Calculated properties

non-crystalline In–Ga–Zn oxide with [In]:[Ga]:[Zn] = 1:4:1, 102 O atoms, quenched, defect-free, sample ID 2 by r2SCAN meta-GGA (remark: not checked against measurements; a learned potential made the glass) => SD over atoms of the O 1s chemical shift (initial state) 0.39 eV, lowest initial-state O 1s BE shift relative to the site average -0.94 eV, maximum initial-state O 1s binding-energy shift relative to the mean over these atoms 1.29 eV
low-density amorphous InGaZnO4 (4.75 g/cm³), 96 O atoms, quenched, defect-free, sample ID 2 by r2SCAN meta-GGA (remark: not checked against measurements; a learned potential made the glass) => SD over atoms of the O 1s chemical shift (initial state) 0.39 eV, lowest initial-state O 1s BE shift relative to the site average -0.77 eV, maximum initial-state O 1s binding-energy shift relative to the mean over these atoms 1.26 eV
non-crystalline In–Ga–Zn oxide with [In]:[Ga]:[Zn] = 10:1:1, 105 O atoms, quenched, defect-free, sample ID 2 by r2SCAN meta-GGA (remark: not checked against measurements; a learned potential made the glass) => SD over atoms of the O 1s chemical shift (initial state) 0.34 eV, lowest initial-state O 1s BE shift relative to the site average -0.85 eV, maximum initial-state O 1s binding-energy shift relative to the mean over these atoms 1.03 eV